Computed values

crystal & space group & case & theory & remark & result \\
\hline
clean α-Al₂O₃(0001) surface & - & band of the symmetric Mo-F stretch of F bonded to Mo (mixed with the Al-O stretch of O bonded to three Al and Mo; one mode per cell) at the reacting site after the step MoF6 → MoF5* + F*, in-plane cell area of 1.4 nm² & r2SCAN+rVV10 & not checked against measurements; the product may have lower forms; less sure, as it couples to atoms that were held & infrared intensity (per cell, field normal to the surface) 4.9 km/mol \\
otherwise clean Si₀.₅Ge₀.₅(001)(2×1) of an unrelaxed epilayer lattice-locked to silicon, −2.0% biaxial strain & - & reaction SbH* → Sb* + H* (decomposition of an adsorbed fragment; the group's H moves to a surface Ge atom that is bonded to its site) bridging neighbouring atoms of two dimers in one row (Si and Si), A = 2.36 nm² per surface cell & RPBE//r2SCAN+rVV10 & not checked against measurements; one random arrangement of the alloy; the reference surface relaxed to a lower form & reaction energy 0.08 eV; reaction energy (to the product, at the best site found) -0.15 eV \\
elementary step CH₃N(CH₃)CH₂CHN(CH₃)CH₃* + * → CH₃N(CH₃)CHCH₂* + N(CH₃)₂* on Al-terminated NiAl(100) & - & - & harmonic transition-state theory on optB88-vdW//rev-vdW-DF2 & the same calculation in rev-vdW-DF2 missed its lab check on barriers & log10 of the forward rate constant in s⁻¹ (200 °C) 7.1; log10 of the forward rate constant in s⁻¹ (300 °C) 8.3; log10 of the forward rate constant in s⁻¹ (400 °C) 9.2; log10 of the backward rate constant in s⁻¹ (300 °C, per site at unit coverages) -7.3 \\
reaction Ir(EtCp)(chd)* + O* → Ir(cyclo[CH2CHCHCHCHCH])(EtCp)* + OH* on Ir(211) precovered with 7.7 O per nm² & - & 1.82 nm² cell, chd: 1,3-cyclohexadiene & optB88-vdW//rev-vdW-DF2 & the same calculation in rev-vdW-DF2 missed its lab check on clean surfaces' barriers; an adsorbate's ring lies on the surface, and has nearly left its metal & activation barrier from the separately adsorbed reactants 1.07 eV \\
substitutional Ti on the Al site at the Al₃Sc(111)/Ru(0001) coincidence interface & - & 0.87 nm² of interface per solute atom, supercell with 3:13 surface cells, rotation angle 16.1°, in-plane strains in Ru of 2.7% and 2.7% & r²SCAN & not checked against measurements; an idealized interface, with no sites tried inside the Ru; the conductor would break within itself first & free-surface segregation energy from a substitutional site in bulk Al3Sc (negative if bound) (solute on the Al3Sc fracture surface) 0.03 eV \\
amorphous SiO2 with 4.1 OH per nm² & - & F atom (in a molecule with no bond to the surface; bonded to C; F-C 1.31 Å; one of 4 alike) of intact adsorbed hexafluorobutadiene, coverage 0.69 per nm² & HSE06 ΔSCF on r2SCAN+rVV10 geometries & not checked against measurements; one small patch, and a learned potential made the glass; the surface is metastable, as it has a lower form & core-level F 1s binding-energy shift (relative to F bonded to C in gaseous C4F6, F-C 1.31 Å) -0.81 eV \\
monoclinic HfO2(010) between W(110) electrodes with 5.6 more O per nm² & - & W atom (bonded to 1 C at 2.03 Å, 1 O at 2.55 Å and 9 W at 2.65 to 3.19 Å; bonded to the added C; in the electrode's outer plane) at C on O's site (1.5 Å outside the electrode's outer plane) in a stack & LAK ΔSCF on r2SCAN geometries & atoms' shifts narrowly missed their lab check; one small model of the interface & core-level W 4f binding-energy shift (relative to the same atom without the defect) -0.21 eV \\
monoclinic HfO₂ & - & La incorporated on the Hf sublattice next to S incorporated on the O sublattice, charge -1, on the O site with 3 Hf at 2.04 to 2.14 Å, atom: S with 4 Hf at 2.40 to 3.21 Å, 9 O at 2.64 to 3.08 Å and 1 La at 2.76 Å, part of the defect & PBEsol ΔSCF on r2SCAN geometries & such values missed their lab check, which had only other elements & core-level S 2p binding-energy shift (relative to S on O's site at charge 0) -0.29 eV \\
neutral complex [Hg(CH₂N₅)(OH)(H₂O)] in water & - & T-shaped, singlet, ligand bound by 1 ring N; ligand, in any protonation state: 5-aminotetrazolate & B3LYP-D4/C-PCM with no outer waters & - & bond length from Hg to the ligand's ring N 2.041 Å; bond length from Hg to hydroxide 1.996 Å; bond length from Hg to water 2.815 Å \\
rutile TiO₂ & - & Re incorporated on the Ti sublattice, charge 0, spin 3/2, about D2h symmetry, nucleus: Ti with 6 O at 1.93 to 1.99 Å, 3.58 Å from the atom with the most spin, mean of 4 alike & r2SCAN on HSE06 geometries & hardly checked against measurements for such a metal; the orbital term is left out, and may be large; in a test radical the isotropic part was over 25% off the all-electron value & axial ⁴⁷Ti hyperfine coupling b (A∥ = a + 2b) -0.23 MHz \\
GaAs & - & C interstitial, charge-state-specific ground-state geometry & HSE06 & - & lowest principal value of the elastic dipole (positive if it expands the crystal) (charge +1, Fermi level at the valence band top) -2.5 eV; middle principal value of the elastic dipole (positive if it expands the crystal) (charge +1, Fermi level at the valence band top) 7.5 eV; highest principal value of the elastic dipole (positive if it expands the crystal) (charge +1, Fermi level at the valence band top) 15.2 eV \\
Ti(cyclo[CCHCHCHCHCH])(C6H6) adsorbed on Si/Ti-terminated C54-TiSi2(131) (axes a < b < c) & - & - & rev-vdW-DF2 & - & net Bader charge on the adsorbate 0.14 e; work function change on adsorption (one adsorbate per 1.84 nm²) -0.56 eV; highest harmonic wavenumber of the adsorbate 3130 cm-1 \\
first TS in the aqueous-phase, HF-promoted hydrolysis of the Si-O bond of SiO₂ modeled as the cluster Si(OH)₂F-OSi(OH)₃ & - & 3 further explicit waters, etchant at 1 mol/L, associative path; at this point: Si-O forms and H transfer & B3LYP-D4/C-PCM & - & Si-O distance (bond to the leaving group) 1.655 Å; magnitude of the imaginary frequency 119 cm-1; Si-O distance (forming bond) 1.875 Å; angle between the forming bond and the bond to the leaving group 91 degrees \\
β-Si₃N₄ & - & Mg incorporated on the Si sublattice next to Ti incorporated on the Si sublattice, charge -1, C1 symmetry, local vibrational mode: the 3rd highest of 4, mostly of atoms other than the defect's Mg, in a phonon gap & r²SCAN & its lab check passed, but had no case like this & isotope shift of the harmonic wavenumber (²⁶Mg in place of ²⁴Mg at the defect's Mg) -0.9 cm-1 \\
amorphous Ga₂O₃ & - & Ga atom (bonded to 4 O and 1 H; to 4 O without the defect; 1.90 Å from the defect) at an O vacancy with one H 2.3 Å away (charge -1; as H on metal; the missing O was bonded to 3 Ga; the metals nearest to the vacant site are Ga at 1.0 Å, Ga at 1.7 Å, Ga at 3.0 Å, Ga at 3.5 Å and Ga at 3.6 Å) & r²SCAN & not checked against measurements; a learned potential made the glass; metals trap two of the electrons; includes a lasting rearrangement of the glass; without the cell's charged background, about 0.2 eV higher per unit of positive charge; with the core hole its sign may differ & initial-state Ga 1s binding-energy shift (relative to its element's mean in the defect-free film) -0.59 eV; initial-state Ga 1s binding-energy shift (relative to the same atom without the defect) -0.50 eV \\
ordered Ga₀.₅Al₀.₅Sb & P4̄m2, #115 & Ru incorporated on the Ga sublattice, atomically ordered alloy & r2SCAN+rVV10 with HSE06 band edges & - & zero phonon line (hole capture at charge 0) 0.55 eV \\